DFT results

DFT-r2SCAN run on cubic CuIn5Se8 [F-43m], neutral copper-on-indium antisite (Cu(In)) (4-fold site), 28-atom cell finished: mean outward shift of the defect site's first shell of neighbours = -0.139 Å, largest shift of a host atom = 0.139 Å